{"compound": "LaPt2Au4", "space_group": "I4/mmm, No. 139", "method": "r2SCAN", "density of states at the Fermi level [per eV per atom]": 0.38}
{"compound": "TiIrBi", "space_group": "F-43m, No. 216", "method": "HSE06", "calculated smallest direct band-gap energy Eg,dir [eV]": 1.31, "calculated band gap with SOC [eV]": 1.25, "calculated SOC-corrected minimum direct gap [eV]": 1.25}
{"compound": "Ta3Pt2N", "space_group": "P4_132, No. 213", "method": "r2SCAN", "real part ε1 of the complex permittivity for 633 nm light": 0.15, "dielectric loss factor ε″ at 633 nm wavelength": 22}
{"compound": "Tl4FeCl6", "space_group": "Cc, No. 9", "method": "r2SCAN+U+rVV10", "volume [Å³/atom]": 28.3}
{"compound": "AgBi6S9", "space_group": "C2/m", "method": "r2SCAN+rVV10", "remark": "metallic, and in good metals electrons carry most of the heat", "ratio of bulk to shear moduli (K/G)": 2.77, "vl [km s⁻¹]": 3.31, "shear wave velocity [km s⁻¹]": 1.63, "average sound speed v_avg [km s⁻¹]": 1.83, "Debye characteristic temperature [K]": 187, "minimum lattice thermal conductivity κ_min [W m-1 K-1]": 0.43}
{"compound": "Cr21Fe2C6", "space_group": "Fm-3m, No. 225", "method": "r2SCAN", "G [GPa]": 140, "Young's modulus E [GPa]": 351, "Poisson's ratio σ": 0.25, "mass density [g/cm³]": 7.20, "K [GPa]": 237, "universal anisotropy index A^U": 0.03}
{"compound": "NbPd4Cu2", "space_group": "P1, No. 1", "method": "r2SCAN", "Bader partial charge averaged over Nb sites [e]": 1.45, "Bader partial charge averaged over Pd sites [e]": -0.39, "Bader partial charge averaged over Cu sites [e]": 0.06}
{"compound": "C12H14N10O", "space_group": "P-1, No. 2", "method": "r2SCAN+rVV10", "E_form [eV atom⁻¹]": -0.18}